SiH2Br2* on Si-terminated t-MoSi2(112) was studied in optB88-vdW//rev-vdW-DF2 (remark: the same calculation in rev-vdW-DF2 missed its lab check), where its adsorption energy (negative if bound) equals -0.55 eV and its formation energy (against HBr(g), SiH4(g) and H2(g)) equals -2.12 eV.
CH3Cl* on Si-terminated t-WSi2(112) was studied in r2SCAN+rVV10//rev-vdW-DF2 (remark: the same calculation in rev-vdW-DF2 missed its lab check), where its adsorption energy (negative if bound) equals -0.41 eV and its formation energy (against CH4(g), HCl(g) and H2(g)) equals 0.53 eV.
hydroxylated monoclinic HfO2(-111) with 2.3 terminal OH, 2.3 bridging OH and 2.3 H2O per nm², with WF6 adsorbed (coverage 0.76 per nm², intact) was studied in rev-vdW-DF2//r2SCAN+rVV10 (remark: not checked against measurements; a bond of the surface opens), where its adsorption energy (negative if bound) equals -1.97 eV.
Within HSE06-D3//r2SCAN+rVV10, CF4 on amorphous Al2O3 bearing 7.2 nm⁻² F (coverage 0.90 per nm², intact) (remark: not checked against measurements; one small patch, and a learned potential made the glass; the surface is metastable, as it has a lower form) is found to have an adsorption energy (negative if bound) of -0.27 eV.
Within r2SCAN+rVV10, EtOH adsorbed on amorphous SiO2 with 4.1 F per nm² (coverage 0.69 per nm², intact) (remark: not checked against measurements; one small patch, and a learned potential made the glass; the surface is metastable, as it has a lower form) is found to have an adsorption energy (negative if bound) of -0.53 eV.
Within rev-vdW-DF2, an adsorbed I atom on the Si-terminated PtSi(011) surface (axes b < a < c) (remark: this method missed its lab check) is found to have an adsorption energy (negative if bound) of -2.73 eV and a formation energy (against HI(g) and H2(g)) of -1.60 eV.
SF4/NiSi(010), clean surface, Pnma setting (b shortest) (coverage 0.89 per nm², intact) was studied in vdW-DF2 (remark: not checked against measurements; the thin slab distorts; the surface is metastable, as it has a lower form; at best metastable, as a reacted form is lower in r2SCAN+rVV10), where its adsorption energy (negative if bound) equals -0.81 eV.
NEt3 adsorbed on hydroxylated anatase TiO2(001), with 4.7 terminal OH per nm² (coverage 0.78 per nm², intact) was studied in r2SCAN+rVV10 (remark: not checked against measurements; the real surface's reconstruction is left out; at best metastable, as a reacted form is lower in r2SCAN+rVV10), where its adsorption energy (negative if bound) equals -0.97 eV.
RuCp2 adsorbed on Al-terminated RuAl(100) was studied in rev-vdW-DF2 (remark: this method missed its lab check), where its adsorption energy (negative if bound) equals -0.56 eV and its formation energy (against Ru(s), CH4(g) and H2(g)) equals 11.40 eV.
Within rev-vdW-DF2, AlH2Br adspecies on the Al termination of Al3Ti(110) (remark: this method missed its lab check) is found to have an adsorption energy (negative if bound) of -1.96 eV and a formation energy (against Al(s), HBr(g) and H2(g)) of -2.13 eV.
SiH4 on Si(110) whose top Si atoms each carry one H (coverage 0.80 per nm², intact) was studied in rev-vdW-DF2//r2SCAN+rVV10 (remark: not checked against measurements), where its adsorption energy (negative if bound) equals -0.16 eV.
Within rev-vdW-DF2, HN(CH3)2 adspecies on the Si termination of NiSi2(111) (remark: this method missed its lab check) is found to have an adsorption energy (negative if bound) of -1.17 eV and a formation energy (against CH4(g), NH3(g) and H2(g)) of 0.72 eV.
CH2CHCHO/Rh(111) was studied in rev-vdW-DF2 (remark: this method missed its lab check), where its adsorption energy (negative if bound) equals -2.13 eV and its formation energy (against CH4(g), H2O(g) and H2(g)) equals 2.46 eV.
Within RPBE//rev-vdW-DF2, WOBr adsorbed on W(110) (remark: the same calculation in rev-vdW-DF2 missed its lab check) is found to have an adsorption energy (negative if bound) of -5.41 eV and a formation energy (against W(s), HBr(g), H2O(g) and H2(g)) of -2.07 eV.
RuO2(ads) on Si-precovered Ru(0001) with an Si areal density of 15.7 × 10^14 cm⁻² (1.02 nm² cell) was studied in rev-vdW-DF2 (remark: this method missed its lab check on clean surfaces; the layer is metastable), where its adsorption energy (negative if bound) equals -6.35 eV and its change in adsorption energy from the clean surface (positive if weaker) equals -1.32 eV.
HexSH adsorbed on bare β-Mo2N(001) (coverage 0.69 per nm², intact) was studied in r2SCAN+rVV10 (remark: this method missed its lab check; the surface is metastable, as it has a lower form; at best metastable, as a reacted form is lower in r2SCAN+rVV10), where its adsorption energy (negative if bound) equals -1.80 eV.
MoO2Cl2 adsorbed on bare InP(110) (coverage 0.68 per nm², intact) was studied in RPBE-D3//r2SCAN+rVV10 (remark: the same calculation in r2SCAN+rVV10 missed its lab check), where its adsorption energy (negative if bound) equals -1.37 eV.
Within ωB97M-V//r2SCAN+rVV10, SiH2Cl2 adsorbed on GaN(0001), with OH on three in four of the top Ga atoms and H2O on the rest (coverage 0.95 per nm², intact) (remark: not checked against measurements; the slab has an unscreened polarization field; the surface is metastable, as it has a lower form; at best metastable, as a reacted form is lower in r2SCAN+rVV10; a bond of the surface opens) is found to have an adsorption energy (negative if bound) of -0.62 eV.
TiBr3 bound to the Si-terminated (210) face of TiSi (unit cell with b < c < a) was studied in r2SCAN+rVV10//rev-vdW-DF2 (remark: the same calculation in rev-vdW-DF2 missed its lab check), where its adsorption energy (negative if bound) equals -3.28 eV and its formation energy (against Ti(s), HBr(g) and H2(g)) equals -6.41 eV.
Within r2SCAN+rVV10//rev-vdW-DF2, CH2CO adsorbed on Ir(111) with a precoverage of 7.8 CO nm⁻² (1.03 nm² cell) (remark: the same calculation in rev-vdW-DF2 missed its lab check on clean surfaces; the layer rearranges into a higher form than its reference, and a lower one may exist) is found to have an adsorption energy (negative if bound) of -1.40 eV and a change in adsorption energy from the clean surface (positive if weaker) of 0.78 eV.
Within rev-vdW-DF2//r2SCAN+rVV10, Ti(NMe2)4 adsorbed on bare AlN(10-10) (coverage 0.59 per nm², intact) (remark: not checked against measurements; partly dissociated, with a bond stretched by over 18%) is found to have an adsorption energy (negative if bound) of -4.20 eV.
tBuCOOH adsorbed on Mo(110), with half a layer of O in threefold hollows (2×1) (coverage 0.89 per nm², intact) was studied in r2SCAN+rVV10 (remark: not checked against measurements), where its adsorption energy (negative if bound) equals -1.63 eV.
InCl3* on bixbyite In2O3(111) fluorinated to 10.1 F per nm² (coverage 0.56 per nm², intact) was studied in ωB97M-V//r2SCAN+rVV10 (remark: not checked against measurements; one of several forms of this termination; counts from the monomer, though the vapour can be largely dimers; a bond of the surface opens), where its adsorption energy (negative if bound) equals -2.40 eV.
Within RPBE//rev-vdW-DF2, SiI4 adspecies on the Si termination of Mo3Si(110) (remark: the same calculation in rev-vdW-DF2 missed its lab check; some starts fell apart, so it may be short-lived) is found to have an adsorption energy (negative if bound) of -0.92 eV and a formation energy (against HI(g), SiH4(g) and H2(g)) of -3.24 eV.
C2H6 adsorbed on Cu(111) was studied in optB88-vdW//rev-vdW-DF2 (remark: the same calculation in rev-vdW-DF2 missed its lab check), where its adsorption energy (negative if bound) equals -0.27 eV and its formation energy (against CH4(g) and H2(g)) equals 0.45 eV.
Within r2SCAN+rVV10, pyridine adsorbed on bare Pd(111) (coverage 0.95 per nm², intact) (remark: this method missed its lab check) is found to have an adsorption energy (negative if bound) of -2.28 eV.
Within rev-vdW-DF2//r2SCAN+rVV10, SiH4 adsorbed on hydroxylated monoclinic ZrO2(-111), with 4.5 bridging OH per nm² (coverage 0.75 per nm², intact) (remark: not checked against measurements; a bond of the surface opens) is found to have an adsorption energy (negative if bound) of -0.53 eV.
Within RPBE-D3//r2SCAN+rVV10, Sn(NMe2)4 adsorbed on β-Si3N4(0001) with 6.0 F and 6.0 NH per nm² (coverage 0.67 per nm², intact) (remark: not checked against measurements) is found to have an adsorption energy (negative if bound) of -0.65 eV.
hexafluorobutadiene adsorbed on bare β-Ga2O3(010) (coverage 0.73 per nm², intact) was studied in HSE06-D3//r2SCAN+rVV10 (remark: not checked against measurements; the surface is metastable, as it has a lower form; at best metastable, as a reacted form is lower in r2SCAN+rVV10; a bond of the surface opens), where its adsorption energy (negative if bound) equals -2.68 eV.
Within RPBE//rev-vdW-DF2, the Al(N(CH3)2)2(Me-amd) adsorbate on the (Al,Co)-terminated CoAl(110) slab (Me-amd: N,N'-dimethylacetamidinate) (remark: the same calculation in rev-vdW-DF2 missed its lab check) is found to have an adsorption energy (negative if bound) of 0.31 eV and a formation energy (against Al(s), CH4(g), NH3(g) and H2(g)) of 9.03 eV.
N2 adsorbed on bare TiN(100) (coverage 0.86 per nm², intact) was studied in RPBE (remark: the same calculation in r2SCAN+rVV10 missed its lab check; the program warned about an electronic state), where its adsorption energy (negative if bound) equals -0.12 eV.
Within r2SCAN+rVV10//rev-vdW-DF2, CH3NCHC(CH2)OH* on the Ni-terminated δ-Ni2Si(100) surface (axes b < a < c) (remark: the same calculation in rev-vdW-DF2 missed its lab check) is found to have an adsorption energy (negative if bound) of -2.39 eV and a formation energy (against CH4(g), H2O(g), NH3(g) and H2(g)) of 4.18 eV.